formula & symmetry & method & threshold energy for strong absorption (10 per micrometer) [eV] & power reflection coefficient at 589 nm [%] & n at 589 nm & k (589 nm) & n at 193 nm & k (193 nm) \\
\hline
ordered OsSi0.75Ge0.25 & R3 & DFT (PBEsol) & 0.921 & 47.14 & 4.615 & 1.843 & 3.324 & 2.758 \\
strontium tin lead oxide Sr8SnPbO12 & R-3 & MN15 & 5.928 & 8.399 & 1.816 & 0.000 & 2.061 & 0.387 \\
yttrium bismuth molybdenum nitride Y3BiMo4N12 & C2 & DFT (PBEsol) & 1.853 & 35.48 & 3.751 & 0.827 & 2.063 & 1.987 \\
Bi2TaNbO8 & P2 & DFT (r2SCAN) & 3.443 & 19.99 & 2.617 & 0.000 & 2.291 & 1.675 \\